DFT results

| compound | symmetry | method | result |
|---|---|---|---|
| Ta4ZnGe | P4/mcc | r2SCAN | plasma frequency 3.49 eV; rms Fermi velocity 3.83 ×10⁵ m/s; resistivity times mean free path 16.2 ×10⁻¹⁶ Ω m²; lowest plasma frequency 2.70 eV; highest plasma frequency 4.68 eV; resistivity times mean free path along best axis 9.48 ×10⁻¹⁶ Ω m² |
| TbMn2Si2 | I4/mmm | r2SCAN | plasma frequency 2.27 eV; rms Fermi velocity 2.30 ×10⁵ m/s; resistivity times mean free path 24.2 ×10⁻¹⁶ Ω m²; lowest plasma frequency 1.86 eV; highest plasma frequency 2.45 eV; resistivity times mean free path along best axis 21.1 ×10⁻¹⁶ Ω m² |
| Hf2CoCu | P21/m | r2SCAN | states at Fermi level with spin-orbit coupling 0.59 per eV per atom; cohesive energy with spin-orbit coupling 5.38 eV/atom |
| Ca4Ni3CoSi8O24 | P2 | r²SCAN+U shifted to the HSE06 gap | refractive index at long wavelengths 1.73; electronic permittivity 2.98; refractive index at 589 nm 1.74; birefringence at long wavelengths 0.034; birefringence at 589 nm 0.036; Abbe number 62 |